First-principles data

| Formula | System | Method | Remark | Trap energy ET − EV for the +2/0 transition, with EV of 4H-SiC [eV] |
|---|---|---|---|---|
| interstitial C close to the interfaces between SiO2 and both polar basal faces of 4H-SiC (model 3) | 0.6 Å into the amorphous SiO2 from interface 2, the C face, (000-1), of 4H-SiC against SiO2, bonded to 1 C + 1 O at charge +2, bonded to 1 C + 1 H + 1 O + 1 Si at charge -2 | DFT (r2SCAN) | one site in one model; includes a wider rearrangement of the stack; the same calculation in HSE06 missed its lab check | 0.30 |